wurtzite AlN doped with 8.33% Fe on the cation sites, cell relaxed to zero stress, single Al44Fe4N48 SQS, lowest-energy polarization inversion path found with no imposed uniformity, 48 f.u. / r2SCAN+rVV10 / saddle-point volume per cation site: 21.39 Å3 / c/a ratio at the transition state: 1.619 / theoretical band gap Eg (at the transition state): 1.55 eV
Ru(cymene)(tmm) adsorbed on Ru(0001) precovered with 1.9 tmm per nm², 1.59 nm² cell, cymene: p-cymene, tmm: trimethylenemethane / r2SCAN+rVV10//rev-vdW-DF2 (remark: the same calculation in rev-vdW-DF2 missed its lab check on clean surfaces) / E_ads (negative if bound): -1.19 eV
ZnSe (F-43m) with As replacing 3.12% of the Se atoms (6.9×10²⁰ cm⁻³), neutral dopants arranged periodically, fixed undoped r2SCAN cell, without spin-orbit interaction / LAK on r2SCAN geometries (remark: not checked against measurements) / number of free holes per dopant atom: 1
gas-phase ion-pair formation e⁻ + Mo(CO)(PH3) → Mo(PH3)⁻ (as loosely held pieces) + CO⁺ + e⁻ / B2GP-PLYP-D3(BJ)//ωB97X-D3(BJ) (remark: not checked against measurements; a ground state's spin is unsure; the neutral has a lower form) / Eth (thermochemical, 0 K): 15.28 eV
amorphous indium zinc oxide with an atomic In:Zn ratio of 1:2, Zn atom (bonded to 4 O; to 3 O without the defect; 4.00 Å from the defect) at an O vacancy (charge +2; the missing O was bonded to 2 In and 2 Zn; nearest metals In at 2.4 Å, Zn at 2.5 Å, Zn at 2.7 Å, In at 2.8 Å and Zn at 2.9 Å) / LAK on r2SCAN geometries (remark: such values missed their lab check; a learned potential made the glass; includes a lasting rearrangement of the glass; the sign means little, as η is near 1) / ⁶⁷Zn quadrupole coupling constant (C_Q): 25.9 MHz
clean m-HfO2(001), Ru atom (bonded to 7 C, and to O of the surface) of intact adsorbed Ru(EtCp)2, coverage = 0.95/nm2 / r2SCAN on r2SCAN+rVV10 geometries (remark: the surface is metastable, as it has a lower form; partly dissociated, with a bond stretched by over 18%; a bond of the surface opens) / Ru Bader charge (ground state): 0.72 e / Bader charge of Ru with the core hole (hole charge included): 0.53 e / increase in the adsorbate's Bader electron population with the core hole (an overestimate of the charge transfer): 0.28
amorphous indium gallium oxide with an atomic In:Ga ratio of 3:1, Ga atom (neighbours O at 1.78, 1.83 and 1.87 Å; nearest metal Ga at 3.00 Å; 1.4 Å from the defect) with the most spin in its sphere at an O vacancy with one H 3.9 Å away (charge 0; as H on metal; the missing O was bonded to 1 In and 2 Ga; the metals nearest to the vacant site are Ga at 1.4 Å, In at 2.2 Å, In at 2.5 Å, In at 2.6 Å and In at 3.6 Å) / r2SCAN (remark: a learned potential made the glass; this form is never the stable one in HSE06) / s-like net spin within the atom's PAW radius: 0.059 electrons / p spin population ρp inside the atom's PAW sphere: 0.093 electrons / d-projected spin population within the atomic PAW sphere: 0.012 electrons
amorphous In-Ga-Zn-O (In:Ga:Zn = 1:4:1), O atom (of a hydroxyl; neighbours Ga at 1.87 Å (which has 4 O), In at 2.37 Å (6 O); H at 0.970 Å; 0.97 Å from the defect) at interstitial H (charge -1; as a hydroxyl; nearest metals Ga at 2.4 Å, In at 2.7 Å, Ga at 3.0 Å, Ga at 3.3 Å and Ga at 3.4 Å) / r2SCAN ΔSCF (remark: a learned potential made the glass; metals trap two of the electrons, and in HSE06 such forms are almost never as stable as charge +1; includes a lasting rearrangement of the glass; without the cell's charged background, about 0.2 eV higher per unit of positive charge) / O 1s chemical shift in binding energy, referenced to the average of all O sites in the defect-free film: 1.28 eV
the reaction SiHCl3* → SiCl3* + H* on Ni/Si-terminated NiSi(111) precovered with 1.9 (Cp) per nm², 1.54 nm² cell / harmonic transition-state theory on r2SCAN+rVV10//rev-vdW-DF2 (remark: the same calculation in rev-vdW-DF2 missed its lab check on clean surfaces' barriers; the saddle is mainly another motion than the bond's breaking; may be too fast, as any rise to the separated fragments isn't counted) / decadic logarithm of the forward rate coefficient in s⁻¹ at 200 °C: 9.7 / decadic logarithm of the forward rate coefficient in s⁻¹ at 300 °C: 10.1 / decadic logarithm of the forward rate coefficient in s⁻¹ at 400 °C: 10.4 / log10 of the reactive uptake coefficient at 300 °C, excluding site blocking by the layer: -1.8
a free-standing (001) film of 6 cation layers cut from polar orthorhombic (Pca21) Hf0.5Zr0.5O2, polar axis c, Hf and Zr in alternate planes, in-plane lattice relaxed, with areas as cut, bare, faces named by its polarization as cut / r2SCAN+rVV10 (remark: not checked against measurements; the film left that phase as it relaxed, and what it became depends on the search) / energy released on relaxing the in-plane lattice parameters: 131.6 meV per cation
tantalum at the Σ19 (331)[1-10] symmetric tilt grain boundary in face-centered cubic copper, Cu-site substitution at the loosest site, GB area per solute 1.11 nm² / r2SCAN (remark: this method missed its lab check) / energy change on moving the solute from a substitutional site in bulk Cu to the segregation site: -0.30 eV
W_Hf near the interface of monolayer WSe2 capped with amorphous HfO2, within a-HfO2, 2.7 Å beyond interface 1, first shell of 7 O / r2SCAN+rVV10 (remark: one site in one model; the same calculation in HSE06 missed its lab check) / disproportionation energy U_eff for 2 D^q → D^(q+1) + D^(q−1), q = +1: 0.70 eV
substitutional B on a threefold-coordinated Si site with three Si neighbors near the HfO2/Si(001) interface, interface 2 (lower Si(001) face in contact with HfO2), 0.7 Å into the Si / r2SCAN (remark: one site in one model; the same calculation in HSE06 missed its lab check) / trap energy ET − EV for the 0/-1 transition, referenced to the Si valence band: 0.51 eV
2H-aluminum nitride, Ti_Al-H_i pair, spin-1/2 center with charge +1, near-Cs symmetry / DD-PBE0 on HSE06 geometries (remark: this charge is never the stable one) / total aluminum spin population: 0.04 electrons / total hydrogen spin population: 0.01 electrons / total nitrogen spin population: 0.07 electrons / total titanium spin population: 0.88 electrons
c-boron nitride, Be_B-Be_B pair, lowest formation energy configuration for each q / DD-r2SCAN (remark: not checked against measurements) / lowest eigenvalue of the elastic dipole tensor in charge state -1, with the Fermi level at the VBM (positive for lattice expansion): 6.0 eV / intermediate principal value of the elastic dipole tensor (positive = expansive) for charge state -1, Fermi level at the VBM: 17.4 eV / maximum eigenvalue of the elastic dipole tensor Pij for q = -1 and EF = E_VBM (positive = expansive): 19.3 eV
Σ11 (113)[1-10] symmetric tilt grain boundary in fluorite NiSi2, loaded normal to the GB at 0 K, lateral dimensions fixed, 42-site bicrystal, minimum width 3.8 Å, GB spacing 12 Å, 450 eV cutoff, strain relative to the clean bicrystal length, tension positive / RPBE (remark: not fully relaxed; a rearranged structure's, as it has already given way in part) / normal stress σ at a strain of 15%: 10.2 GPa
polar orthorhombic (Pca21) Hf0.5Zr0.5O2 with Al on 12.5% of the cation sites and Mo on 6.25% of the cation sites, stress-free, one quasi-random Hf13Zr13Al4Mo2O64 cell, uniform polarization reversal with oxygen crossing the cation planes, through Pbcm / r2SCAN+rVV10 / mean anion displacement relative to the cations: 0.841 Å / effective charge of an anion over its travel: -2.03 e
amorphous Ga-Zn oxide (Ga:Zn = 5:1), O atom (neighbours Ga at 1.80 Å (which has 4 O), Ga at 1.82 Å (4 O), Zn at 1.97 Å (5 O)), defect-free, quenched sample 7 / HSE06 ΔSCF on r2SCAN geometries (remark: not checked against measurements; a learned potential made the glass) / O 1s chemical shift in binding energy, referenced to the average of all O sites in the defect-free film: -0.35 eV
alpha-alumina, Pd_Al defect, charge -1, spin 1, about C3 symmetry, nucleus: O with 4 Al at 1.85 to 1.99 Å, 4.77 Å from the atom with the most spin, mean of 3 alike / PBEsol on HSE06 geometries / a_iso(¹⁷O): -1.54 MHz / ¹⁷O dipolar hyperfine coupling T (A∥ = a_iso + 2T): -0.62 MHz / eQV_zz/h at the ¹⁷O nucleus: 2.58 MHz / ∫(ρ↑ − ρ↓) dV over the atom's Voronoi cell: 0.007 electrons
p(2×2)-reconstructed Si(100) (initially bare, buckled dimers) after an uptake of 13.5 Cl atoms nm⁻², one impact of a neutral 25 eV Ar atom, θ = 0° from the surface normal, impact parameter b = 1.76 Å (Cl, depth 2.7 Å) and 1.50 Å (Si, depth 7.7 Å), T_slab = 0 K, depth = 0 at the topmost host atom, negative above / r2SCAN molecular dynamics (remark: one trajectory, not a mean) / shortest projectile–atom distance in the 38.3 fs snapshot: 2.37 Å / shortest projectile–atom distance in the 44.9 fs snapshot: 2.06 Å / shortest projectile–atom distance in the 108.5 fs snapshot: 1.91 Å / shortest projectile–atom distance in the 257.7 fs snapshot: 2.57 Å / shortest projectile–atom distance in the 452.7 fs snapshot: 2.69 Å / shortest projectile–atom distance in the 725.7 fs snapshot: 4.02 Å
In2O3 with an amorphous structure, In atom (bonded to 5 O at 2.08 to 2.19 Å), no defects, quench #6 / LAK on r2SCAN geometries (remark: such values missed their lab check, which had only other elements; a learned potential made the glass) / nuclear quadrupole interaction constant C_Q(¹¹⁵In): 254 MHz
gaseous GeMeI2, name: diiodo(methyl)germanium / binary-encounter-Bethe (BEB) theory on G0W0 levels//ωB97X-D3(BJ) (remark: this method missed its lab check) / maximum total electron-impact ionization cross section: 18.4 Å²
Si–N bond cleavage in water of the SiON model cluster Si(OSiH3)2(NH2)–NHSiH3 by OH⁻ accompanied by N(CH3)4⁺, with 3 extra waters treated explicitly, 1 mol L⁻¹ preassembled etchant, via an associative path other than the lowest path identified / LC-ωPBE-D3(BJ)/SMD//B3LYP-D4 (remark: this method missed its lab check; ωB97M-V's Si-N barriers are far below those from measured etch rates) / largest free energy barrier at 25 °C measured from the reactants or any preceding minimum: 69.4 kJ/mol
polar o-phase (Pca21) ZrO2 (010) film with 6 layers of metal ions and vacuum on both sides, polar c axis, coverage of 2 NH3 per 27 Å² on each face / one-shot HSE06 on r2SCAN+rVV10 orbitals and geometries (remark: not checked against measurements; sensitive to the arrangement of H; the k-mesh can miss a band edge) / bulk-referenced electron affinity (average of the two surfaces): -0.32 eV
amorphous In-Ga-Zn oxide (In:Ga:Zn = 2:1:3), O atom (bonded to 1 In, 2 Ga and 1 Zn; 3.30 Å from the defect) at an O vacancy with one H 3.7 Å away (charge +1; as H on metal; the missing O was bonded to 3 In and 2 Zn; the metals nearest to the vacant site are Zn at 2.2 Å, In at 2.2 Å, In at 2.3 Å, In at 2.5 Å and Zn at 2.5 Å) / HSE06 on r2SCAN geometries (remark: such values missed their lab check; a learned potential made the glass; the sign means little, as η is near 1) / ¹⁷O quadrupole coupling constant (C_Q): 3.42 MHz
uncovered amorphous InGaZnO4, band of the umbrella of CH3 bonded to Ga (one mode per cell) at the reacting site before the step AlMe2* → AlMe* + Me* (earlier: AlMe3 monomer dissociates at its bond to Me), lateral cell size 1.2 nm² / rev-vdW-DF2 (remark: such values missed their lab check in r2SCAN+rVV10; one small patch, and a learned potential made the glass) / harmonic vibrational wavenumber ν̃: 1190 1/cm
beta-gallium oxide [No. 12], Pd_Ga defect, Ga_oct site, defect charge +1 / HSE06 (partly with r2SCAN force constants) + T-matrix (remark: not checked against measurements; the defect's scattering is probably a little low; a charged defect's resonance can depend on the cell's size) / lowest-lying phonon scattering resonance frequency, phase-shift derived, sharp or broad: 5.0 THz
amorphous In-Ga oxide (In:Ga = 1:5), O atom (of a hydroxyl; neighbours Ga at 1.87 Å (which has 4 O), Ga at 2.06 Å (5 O); H at 0.972 Å; 0.97 Å from the defect) at interstitial H (charge +1; as a hydroxyl; nearest metals Ga at 2.4 Å, Ga at 2.5 Å, Ga at 2.6 Å, Ga at 2.8 Å and Ga at 3.1 Å) / LAK on r2SCAN geometries (remark: such values missed their lab check; a learned potential made the glass; includes a lasting rearrangement of the glass) / ¹⁷O quadrupole coupling constant (C_Q): 6.79 MHz / electric-field-gradient (EFG) asymmetry η: 0.81
reaction Rh(acac)(cod)* → Rh(cod)* + acac* on Rh(100), acac: acetylacetonate, cod: 1,5-cyclooctadiene / optB88-vdW//rev-vdW-DF2 (remark: the same calculation in rev-vdW-DF2 missed its lab check) / ETS − EIS, with the adsorbed reactant as initial state: 0.43 eV / saddle-point energy with respect to the gaseous reactant: -2.81 eV
amorphous In-Ga-Zn-O (In:Ga:Zn = 4:1:1), O atom (bonded to 2 In and 1 Ga; 2.63 Å from the defect) at an O vacancy holding two H (charge 0; as two H on metals; the missing O was bonded to 3 In and 1 Zn; nearest metals In at 2.2 Å, Zn at 2.2 Å, In at 2.3 Å, In at 2.5 Å and Ga at 3.2 Å) / r2SCAN (remark: such values missed their lab check; a learned potential made the glass) / ¹⁷O quadrupole coupling constant (C_Q): 3.03 MHz / electric-field-gradient (EFG) asymmetry η: 0.46
amorphous indium zinc oxide with an atomic In:Zn ratio of 2:1, Zn atom (bonded to 4 O; 3.74 Å from the defect) at interstitial H (charge -1; as a hydroxyl; nearest metals Zn at 2.5 Å, In at 2.5 Å, Zn at 2.5 Å, In at 2.9 Å and Zn at 3.1 Å) / HSE06 on r2SCAN geometries (remark: such values missed their lab check; a learned potential made the glass; it may ionize in a larger cell; metals trap two of the electrons, and in HSE06 such forms are almost never as stable as charge +1) / ⁶⁷Zn quadrupole coupling constant (C_Q): 18.6 MHz
sulfur diffusing through bulk iridium / rev-vdW-DF2 (remark: the same calculation in r2SCAN missed its lab check) / energy of substitutional S relative to the lowest-energy S configuration there: 0.00 eV / substitutional sulfur–iridium vacancy pair energy relative to the most stable sulfur state there: 0.95 eV